Computed values

reaction W(C6H6)* → W(cyclo[CCHCHCHCHCH])* + H* on W(110); RPBE//rev-vdW-DF2 (remark: an adsorbate's ring lies on the surface, and has nearly left its metal); Ea from the adsorbed reactant 0.90 eV
reaction Rh(acac)(cod)* → Rh(cyclo[CH2CH2CHCHCH2CHCHCH])(acac)* + H* on Rh(111) precovered with 4.5 C2H5 per nm², 1.57 nm² cell, acac: acetylacetonate, cod: 1,5-cyclooctadiene; RPBE//rev-vdW-DF2 (remark: the reactant is unbound in this method, so this means little); Ea from the adsorbed reactant 1.44 eV
dissociation of adsorbed MoOCl4 into adsorbed MoOCl3 and Cl on I-covered, Si-terminated tetragonal MoSi2(112) (5.6 I nm⁻²), surface cell area 1.24 nm²; r2SCAN+rVV10//rev-vdW-DF2 (remark: the same calculation in rev-vdW-DF2 missed its lab check on clean surfaces' barriers; the surface itself rearranges; the layer rearranges into a higher form than its reference, and a lower one may exist; the search may have missed a lower arrangement of the layer); Ea from the adsorbed reactant 0.15 eV
decomposition of adsorbed Mo((CH3)3CN)2Cl2 into Mo(CH3C(CH2)(CH3)N)((CH3)3CN)Cl2* plus H* on molybdenum ((110) facet) preloaded with 14.3 Zn per square nanometre, surface cell area 1.75 nm²; r2SCAN+rVV10//rev-vdW-DF2 (remark: the same calculation in rev-vdW-DF2 missed its lab check on clean surfaces' barriers; an adsorbed state may be short-lived); Ea from the adsorbed reactant 1.74 eV
NH* dissociation to H* and N* on the Al-terminated NiAl(100) surface; r2SCAN+rVV10//rev-vdW-DF2 (remark: the same calculation in rev-vdW-DF2 missed its lab check); Ea from the adsorbed reactant 1.67 eV
reaction Al(C2H5)3Cl* → Al(C2H5)2Cl* + C2H5* on Al-terminated D0₂₃-ZrAl3(110); rev-vdW-DF2 (remark: this method missed its lab check); Ea from the adsorbed reactant 0.47 eV
elementary step *SiOC(CH3)(CHC(CH3)(O)) → *acac + *Si over Ir(100), acac: acetylacetonate; optB88-vdW//rev-vdW-DF2 (remark: the same calculation in rev-vdW-DF2 missed its lab check; the barrier may be too low, as DFT didn't follow the whole path); Ea from the adsorbed reactant 0.46 eV
reaction Hf(cyclo[CCHCHCHCH])Cl3* → HfCl3* + cyclo[CCHCHCHCH]* on Hf/N-terminated HfN(100); r2SCAN+rVV10//rev-vdW-DF2 (remark: the same calculation in rev-vdW-DF2 missed its lab check); Ea from the adsorbed reactant 2.35 eV